formula	system	method	energy relative to the unstrained cell [meV/atom]	mean in-plane stress, positive in tension [GPa]
A15 V3As	+1% (110) biaxial strain	GGA-PBE	2.787	3.454